Calculated properties

BiSbTe3 in P2/m, monoclinic, Re-for-Sb substitution (ReSb), alloy with an ordered atomic arrangement by HSE06 (remark: an unsure finite-size correction; spin-orbit coupling matters here, and is left out; less sure for a partly filled d or f shell; this method missed its lab check) → transition level above valence band (+1/0) 0.46 eV, transition level below conduction band (+1/0) 0.18 eV
ZnGaInO4 in P2/m, monoclinic, Al-for-Ga substitution paired with a Li-for-Zn substitution (AlGa–LiZn), ordered cation arrangement, net magnetization 2 μB (q = +1), 1 μB (q = 0) by DD-r²SCAN (remark: the pair isn't bound at some charges) → transition level above valence band (+1/0) 0.89 eV, transition level below conduction band (+1/0) 3.20 eV
hawleyite (CdS), Ni interstitial defect (Ni_i) by HSE06 (remark: a lower state may be missing; less sure for a partly filled d or f shell; this method missed its lab check) → transition level above valence band (+2/+1) 0.76 eV, transition level below conduction band (+2/+1) 1.35 eV
α-Al2O3 in R-3c, rhombohedral, Al self-interstitial (Al_i), overall spin moment 0 μB when the defect charge is -1, 1 μB when it is -2, metastable arrangement when it is -1 by DD-r²SCAN → transition level above valence band (-1/-2) 8.49 eV, transition level below conduction band (-1/-2) 1.66 eV
Aurivillius-phase Ta2Bi2SrO9 in Cmc2_1, orthorhombic, Ar interstitial defect (Ar_i) by r²SCAN with HSE06 band edges (remark: the carriers may be the host's own; a lower state may be missing; the guest may have taken a host atom's site; the host's gap is unsure; the carriers probably lie mostly on the host's atoms) → transition level above valence band (+2/0) 1.70 eV, transition level below conduction band (+2/0) 2.06 eV
m-HfO2, Si-for-Hf substitution paired with a Sn-for-Hf substitution (SiHf–SnHf), lowest formation energy configuration for each q by r2SCAN (remark: not checked against measurements) → transition level above valence band (+1/0) 0.16 eV, pressure coefficient of the transition level's height above the valence band (+1/0) -4 meV/GPa, pressure coefficient of the transition level's depth below the conduction band (+1/0) 10 meV/GPa
cubic BAs, Cu on B's site, net spin 2 μB at charge 0 and 1 μB at charge -1 by r2SCAN (remark: the spin is unsure; this method missed its lab check) → transition level above valence band (0/-1) 0.32 eV, transition level below conduction band (0/-1) 1.05 eV
interstitial O in amorphous In-Ga-O with an In/Ga atomic ratio of 1/5, at a site where it rests at charge 0 as a peroxide ion, with O bonded to Ga at 1.86 Å, Ga at 2.35 Å, and O bonded to Ga at 2.04 Å, Ga at 2.19 Å, In at 2.32 Å by r2SCAN (remark: a learned potential made the glass; not checked against measurements, and a related check on crystals missed; one site in one model; includes a lasting rearrangement of the glass) → transition level above valence band (0/-2) 0.99 eV
Ta3N5 in Cmcm, orthorhombic, Mn-for-Ta substitution (MnTa), Wyckoff position 8f, coordinated by 6 N at 2.09 Å on average by DD-RSH-CAM (remark: a lower state may be missing; less sure for a partly filled d or f shell; this method missed its lab check) → transition level above valence band (-1/-2) 1.00 eV, transition level below conduction band (-1/-2) 1.31 eV
InAl3As4 in P-43m, Bi on Al's site, an ordered alloy by G0W0 from r²SCAN + r²SCAN relaxation energies (remark: spin-orbit coupling matters here, and is left out; not converged with the cell's size; not checked against measurements) → transition level above valence band (+2/+1) 0.50 eV, transition level above valence band (+1/0) 0.98 eV
Cl on N's site beside Cl on N's site in free-standing monolayer h-BN by dielectric-dependent range-separated hybrid r²SCAN (remark: the same atoms are lower as another defect; an unsure charge correction; a charge is only barely stable; such values missed their lab check) → transition level above valence band (-1/-2) 7.63 eV, transition level relative to the vacuum level (-1/-2) -0.21 eV
zinc-blende SiGe, Ni-for-Si substitution (NiSi), ordered alloy, lowest-energy configuration for each charge state by HSE06 (remark: the same atoms are lower as another defect; the spin is unsure; not checked against measurements) → transition level above valence band (+1/0) 0.05 eV, pressure coefficient of the transition level's height above the valence band (+1/0) 2 meV/GPa, pressure coefficient of the transition level's depth below the conduction band (+1/0) -20 meV/GPa
4H-SiC in P63mc, Mg on Si's site next to P on C's site, on the quasi-cubic site of C and the quasi-cubic site of Si, net spin 3 μB at charge +2 and 2 μB at charge +1 by HSE06 (remark: the spin is unsure) → transition level above valence band (+2/+1) 0.06 eV, transition level below conduction band (+2/+1) 3.08 eV
interstitial O in amorphous In-Ga-Zn oxide (In:Ga:Zn = 3:2:1), at a site where it rests at charge 0 as a peroxide ion, with O bonded to In at 2.13 Å, In at 2.27 Å, and O bonded to In at 2.23 Å, In at 2.25 Å, In at 2.34 Å by r2SCAN (remark: a learned potential made the glass; not checked against measurements, and a related check on crystals missed; one site in one model) → transition level above valence band (0/-2) 0.47 eV
cubic La2O3, Pb-for-La substitution (PbLa), at the 8a Wyckoff position with 6 O nearest neighbours, average distance 2.45 Å by G0W0 from r²SCAN + r²SCAN relaxation energies (remark: spin-orbit coupling matters here, and is left out; r2SCAN misplaces the host's 4f levels; a charge may not be stable; the host's gap may be too narrow; not converged with the cell's size; not checked against measurements) → transition level above valence band (-1/-2) 4.91 eV, transition level above valence band (-2/-3) 4.85 eV
luzonite AlGa3As4 in P-43m, cubic, Mg-for-Ga substitution (MgGa), alloy with an ordered atomic arrangement by HSE06 + a hydrogenic model with r²SCAN's band mass (remark: not checked against measurements) → transition level above valence band (0/-1) 0.04 eV, transition level below conduction band (0/-1) 1.63 eV
wurtzite BeO, Cd-for-Be substitution (CdBe) by DD-RSH-CAM (remark: a charge may not be stable; the host's gap may be too wide) → transition level above valence band (0/-1) 9.65 eV, transition level below conduction band (0/-1) 2.01 eV, transition level above valence band (-1/-2) 9.69 eV, transition level below conduction band (-1/-2) 1.97 eV
beta-Ga2O3 in C2/m, Bi on Ga's site, on the Ga site with 6 O neighbours at a mean 2.00 Å, net spin 1 μB at charge +1 and 0 μB at charge 0 by HISS (remark: this method missed its lab check) → transition level above valence band (+1/0) 2.64 eV, transition level below conduction band (+1/0) 2.75 eV
zinc-blende GaAs in F-43m, cubic, Zn-for-Ga substitution paired with a vacancy on the As sublattice (ZnGa–VAs), total spin moment of 0 μB in the +2 charge state and 1 μB in the +1 charge state by r2SCAN (remark: one charge is never the lowest (negative U); this method missed its lab check) → transition level above valence band (+2/+1) 0.23 eV, transition level below conduction band (+2/+1) 0.72 eV
beta-Si3N4 in P6_3/m, hexagonal, Hf-for-Si substitution paired with antisite Si on the N sublattice (HfSi–SiN), lowest formation energy configuration for each q by HSE06 (remark: the pair may not be bound; not checked against measurements) → transition level above valence band (-1/-2) 4.65 eV, pressure coefficient of the transition level's height above the valence band (-1/-2) 2 meV/GPa, pressure coefficient of the transition level's depth below the conduction band (-1/-2) 12 meV/GPa
monoclinic As2Se3, Ba-for-As substitution (BaAs), occupying 4e with 3 Se neighbours at an average 2.42 Å by r²SCAN+rVV10 with HSE06 band edges (remark: this method missed its lab check) → transition level above valence band (+1/-1) 0.84 eV, transition level below conduction band (+1/-1) 1.15 eV
rhombohedral Bi2Se3 in R-3m, rhombohedral, Li-for-Bi substitution (LiBi) by r²SCAN+rVV10 with HSE06 band edges + a hydrogenic model with r²SCAN's band mass (remark: spin-orbit coupling matters here, and is left out; this method missed its lab check) → transition level above valence band (0/-1) 0.00 eV, transition level below conduction band (0/-1) 0.81 eV, transition level above valence band (-1/-2) 0.01 eV, transition level below conduction band (-1/-2) 0.80 eV
adsorbed O atom (O_ad) on free-standing monolayer 1T-ZrS2 by dielectric-dependent range-separated hybrid r²SCAN (remark: the same atoms are lower as another defect; one charge is never the lowest in HSE06 (negative U); such values missed their lab check) → transition level above valence band (0/-1) 2.51 eV, transition level below conduction band (0/-1) 0.34 eV, transition level relative to the vacuum level (0/-1) -4.99 eV, transition level above valence band (-1/-2) 2.29 eV, transition level below conduction band (-1/-2) 0.57 eV, transition level relative to the vacuum level (-1/-2) -5.22 eV
rhombohedral Bi2Te3, Si-for-Te substitution (SiTe), 6c site, 3 Bi and 2 Te neighbors at an average distance of 3.36 Å by DD-RSH-CAM (remark: spin-orbit coupling matters here, and is left out; a charge may not be stable; this method missed its lab check) → transition level above valence band (+4/0) 0.20 eV, transition level below conduction band (+4/0) 0.50 eV